First-principles data

r²SCAN+rVV10 run on hexagonal ordered WTe0.5Se1.5 (space group P-6m2, No. 187) finished: mass per unit volume = 9.26 g/cm^3, ΔE vs. competing phases = 34 meV per atom, cohesive energy E_c = 5.00 eV atom⁻¹
r2SCAN meta-GGA run on hexagonal Re6RuCN2 (space group P-6m2, No. 187) finished: mass per unit volume = 17.89 g/cm^3, cohesive energy E_c = 6.92 eV atom⁻¹, total DOS at the Fermi energy = 0.33 per eV per atom
r2SCAN meta-GGA run on Pr2O2(CN2) (space group P-3m1) finished: mass per unit volume = 5.19 g/cm^3, ΔE vs. competing phases = -66 meV per atom
r2SCAN meta-GGA run on Nb2MoCN2 (space group Amm2) finished: mass per unit volume = 7.80 g/cm^3, ΔE vs. competing phases = 103 meV per atom, cohesive energy E_c = 6.79 eV atom⁻¹, total DOS at the Fermi energy = 0.19 per eV per atom
r2SCAN meta-GGA run on trigonal aluminum tungsten oxide Al2WO6 (space group P-31m, No. 162) finished: mass per unit volume = 6.63 g/cm^3, ΔE vs. competing phases = 32 meV per atom, cohesive energy E_c = 6.40 eV atom⁻¹
r²SCAN+U run on Rb3Li3Fe2F12 (space group Ia-3d) finished: mass per unit volume = 3.52 g/cm^3, ΔE vs. competing phases = 52 meV per atom
r²SCAN+rVV10 run on Nb4In2SnB2 (space group P-6m2) finished: mass per unit volume = 7.86 g/cm^3, ΔE vs. competing phases = 57 meV per atom, cohesive energy E_c = 5.81 eV atom⁻¹, total DOS at the Fermi energy = 0.36 per eV per atom
r²SCAN+rVV10 run on orthorhombic gallium aluminum arsenide Ga2AlAs3 (space group Pmn21, No. 31) finished: mass per unit volume = 4.80 g/cm^3, ΔE vs. competing phases = 2 meV per atom, cohesive energy E_c = 3.66 eV atom⁻¹
optB86b-vdW run on AuSeO3 (space group P-1) finished: mass per unit volume = 6.87 g/cm^3, ΔE vs. competing phases = 34 meV per atom
r²SCAN+rVV10 run on tetragonal silver bismuth sulfide Ag5Bi4S9 (space group I4/mmm, No. 139) finished: mass per unit volume = 7.13 g/cm^3, ΔE vs. competing phases = 43 meV per atom, cohesive energy E_c = 3.25 eV atom⁻¹, total DOS at the Fermi energy = 0.31 per eV per atom
r2SCAN meta-GGA run on orthorhombic cobalt platinum nitride Co2PtN (space group Cmcm, No. 63) finished: mass per unit volume = 12.53 g/cm^3, ΔE vs. competing phases = 201 meV per atom, cohesive energy E_c = 4.88 eV atom⁻¹, total DOS at the Fermi energy = 0.49 per eV per atom
r2SCAN meta-GGA run on tetragonal Sc8RuPd5Cu2 intermetallic (space group P4/nmm, No. 129) finished: mass per unit volume = 6.63 g/cm^3, ΔE vs. competing phases = 22 meV per atom, cohesive energy E_c = 4.89 eV atom⁻¹, total DOS at the Fermi energy = 0.61 per eV per atom
r2SCAN meta-GGA run on L12 Pt3Sn (space group Pm-3m, No. 221) finished: mass per unit volume = 17.92 g/cm^3, cohesive energy E_c = 5.47 eV atom⁻¹, total DOS at the Fermi energy = 0.303 per eV per atom
r²SCAN+D4 run on rhombohedral lanthanum carbide LaC9 (space group R-3m, No. 166), NSP calculation finished: mass per unit volume = 3.94 g/cm^3, total DOS at the Fermi energy = 0.225 per eV per atom
r²SCAN+rVV10 run on orthorhombic nickel gallium fluoride NiGaF7 (space group Pmma, No. 51) finished: mass per unit volume = 4.09 g/cm^3, cohesive energy E_c = 3.73 eV atom⁻¹
r²SCAN+rVV10 run on tetragonal sodium gallium selenide NaGaSe2 (space group I4/mcm, No. 140) finished: mass per unit volume = 4.60 g/cm^3, ΔE vs. competing phases = 10 meV per atom, cohesive energy E_c = 3.39 eV atom⁻¹
r2SCAN meta-GGA run on orthorhombic calcium palladium germanide Ca2Pd2Ge3 (space group Cmcm, No. 63) finished: mass per unit volume = 6.18 g/cm^3, ΔE vs. competing phases = 32 meV per atom, cohesive energy E_c = 4.16 eV atom⁻¹, total DOS at the Fermi energy = 0.30 per eV per atom
r2SCAN meta-GGA run on Zr3AlGe2Si3 (space group Cmcm) finished: mass per unit volume = 5.62 g/cm^3, ΔE vs. competing phases = 5 meV per atom, cohesive energy E_c = 5.37 eV atom⁻¹, total DOS at the Fermi energy = 0.23 per eV per atom
r²SCAN+rVV10 run on orthorhombic CsNaSiAs2 (space group Cmme, No. 67) finished: mass per unit volume = 3.80 g/cm^3, ΔE vs. competing phases = -17 meV per atom, cohesive energy E_c = 3.13 eV atom⁻¹
r2SCAN meta-GGA run on orthorhombic barium niobium oxide Ba4Nb14O23 (space group Cmmm, No. 65) finished: mass per unit volume = 6.83 g/cm^3, ΔE vs. competing phases = -2 meV per atom, cohesive energy E_c = 6.74 eV atom⁻¹, total DOS at the Fermi energy = 0.24 per eV per atom
r2SCAN meta-GGA run on TiNiAl (space group Imma) finished: mass per unit volume = 5.36 g/cm^3, ΔE vs. competing phases = 31 meV per atom, cohesive energy E_c = 4.86 eV atom⁻¹, total DOS at the Fermi energy = 0.71 per eV per atom
r2SCAN meta-GGA run on tetragonal terbium nickel germanide TbNiGe (space group I41md, No. 109) finished: mass per unit volume = 8.55 g/cm^3, ΔE vs. competing phases = 24 meV per atom, total DOS at the Fermi energy = 0.65 per eV per atom
r2SCAN meta-GGA run on Ca2Ni9Zn8 (space group R-3m) finished: mass per unit volume = 7.26 g/cm^3, ΔE vs. competing phases = 11 meV per atom, cohesive energy E_c = 3.29 eV atom⁻¹, total DOS at the Fermi energy = 0.52 per eV per atom
r2SCAN meta-GGA run on tetragonal Sc8Ag4Ga3Sn intermetallic (space group P4/mmm, No. 123) finished: mass per unit volume = 5.84 g/cm^3, ΔE vs. competing phases = 62 meV per atom, cohesive energy E_c = 3.94 eV atom⁻¹, total DOS at the Fermi energy = 0.73 per eV per atom